First-principles data

We ran DFT (r2SCAN) on Zn2Sr2As3 (No. 12) (-3.6% (001) biaxial strain, out-of-plane dimension fixed) and found that its mean distance to the nearest neighbour is 2.650 Å, its shortest distance from Sr to its first shell of neighbours is 2.996 Å and its longest distance from Sr to its first shell of neighbours is 3.390 Å.
When NdRbS2 (No. 166) (under +1.5% shear between [0001] and [11-20]) is calculated with DFT (PBEsol), the mean distance to the nearest neighbour is 2.922 Å, the shortest distance from Nd to its first shell of neighbours is 2.799 Å and the longest distance from Nd to its first shell of neighbours is 2.810 Å.
When Ga3Co12Ir (No. 123) is calculated with DFT (PBEsol), the mean distance to the nearest neighbour is 2.498 Å, the lattice constant a is 3.542 Å and the mean distance from the Co site to its 12 nearest neighbours is 2.506 Å.
When a freestanding sheet of ReZrS4 is calculated with DFT (r2SCAN), the mean distance to the nearest neighbour is 2.426 Å, the height between the outermost atoms is 3.185 Å, the lattice constant b is 5.842 Å and the mean distance from the Zr site to its 6 nearest neighbours is 2.545 Å.
We ran DFT (PBEsol) on CuZn2Y2 (No. 12) (constrained to the La2Zn2Cu lattice) and found that its mean distance to the nearest neighbour is 2.720 Å and its mean distance from the Y site to its first shell of neighbours is 3.365 Å.
When AlAuIn5N7 (No. 160) (constrained to the In5GaAlN7 lattice) is calculated with DFT (r2SCAN), the mean distance to the nearest neighbour is 2.244 Å and the mean distance from the Au site to its 6 nearest neighbours is 2.296 Å.
When Ga5InP2Sb4 (No. 156) (constrained to the InGa5P2As4 lattice) is calculated with DFT (r2SCAN), the mean distance to the nearest neighbour is 2.414 Å and the mean distance from the Sb site to its 4 nearest neighbours is 2.521 Å.
When SiO2 (No. 182) (ε = -3% along [1-100], all other strain components zero) is calculated with hybrid DFT (HSE06), the mean distance to the nearest neighbour is 1.605 Å, the shortest distance from O to its first shell of neighbours is 1.602 Å and the longest distance from O to its first shell of neighbours is 1.610 Å.
We ran rVV10 on VHfS2Se2 (No. 164) (constrained to the HfTaS2Se2 lattice) and found that its mean distance to the nearest neighbour is 2.560 Å and its mean distance from the V site to its 6 nearest neighbours is 2.563 Å.
When HfTiZr4Si4 (P4/m) (+2% biaxial strain in the (001) plane, other dimensions held) is calculated with DFT (r2SCAN), the mean distance to the nearest neighbour is 2.664 Å, the shortest distance from Ti to its first shell of neighbours is 2.796 Å and the longest distance from Ti to its first shell of neighbours is 2.796 Å.
When Ca3PSb (Pmmn) (on the lattice of Sr3PSb) is calculated with hybrid DFT (HSE06), the mean distance to the nearest neighbour is 3.118 Å and the mean distance from the Ca site to its 3 nearest neighbours is 3.123 Å.
We ran DFT (r2SCAN) on TaSiGe (No. 151) (ε = -2.4% along [0001], all other strain components zero) and found that its mean distance to the nearest neighbour is 2.565 Å, its shortest distance from Ge to its first shell of neighbours is 2.553 Å and its longest distance from Ge to its first shell of neighbours is 2.884 Å.